Calculated properties

## YbB2O4Cl [P-1]
r²SCAN results
computed least direct gap: 0.25 eV
computed band gap with spin-orbit coupling: 0.27 eV

## Cs2IBr7 [I4/mmm, no. 139]
r2SCAN with spin–orbit coupling results
valence spin splitting: 0.00 meV
valence spin splitting coefficient α: 0.00 eV Å
conduction spin splitting: 0.00 meV
conduction spin splitting coefficient α: 0.00 eV Å

## Ra2Cu2AmNbO8 [P4/mmm, no. 123]
r2SCAN+U results
sizes of spin moments (with spin-orbit coupling, Cu): 0.48 μB
sizes of spin moments (with spin-orbit coupling, Am): 5.17 μB

## IrGaGe [F-43m]
r²SCAN results
interband ε2 (3 eV): 10
interband ε2 (5 eV): 5.6

## Ca2AgBiS4 [Fmm2, no. 42]
r²SCAN results
field gradient Vzz (Bi): -5.63 ×10²¹ V/m²
field gradient's asymmetry (Bi): 0.58
quadrupole coupling size (Bi): 57.4 MHz
highest NQR line (Bi): 9.31 MHz

## SrPr2Sc2O7 [I4/mmm, no. 139]
r2SCAN shifted to the HSE06 gap results
refractive index at long wavelengths: 2.02
electronic permittivity: 4.08
refractive index at 589 nm: 2.06
birefringence at long wavelengths: 0.039
birefringence at 589 nm: 0.040
Abbe number: 38

## Nd3Au3Sb4 [I-43d]
r2SCAN+rVV10 results
electron density of states mass: 0.44 m_e
effective density of conduction states at 300 K: 7.2e+18 per cm³
distance to the next conduction band: 0.00 eV
hole mass: 1.3 m_e
hole density of states mass: 6.7 m_e
effective density of valence states at 300 K: 4.4e+20 per cm³

## Tl4HfTe4 [R-3]
r2SCAN+rVV10 results
mean Bader charge (Tl): 0.43 e
mean Bader charge (Hf): 1.82 e
mean Bader charge (Te): -0.89 e

## Li4AlOsO6 [C2, no. 5]
HSE06 results
computed band gap: 2.81 eV

## CdPdF4 [I4/mcm, no. 140]
r²SCAN results
energy above hull: 25 meV/atom
cohesive energy: 3.38 eV/atom
density: 6.24 g/cm³

## BiFeSc2O6 [R3, no. 146]
r2SCAN+U results
magnetic moment: 0.00 μB/atom

## VPt9Sn2 [P4/mmm, no. 123]
r²SCAN results
resistivity times mean free path along worst axis: 37.3 ×10⁻¹⁶ Ω m²
spin polarisation of current: 23 %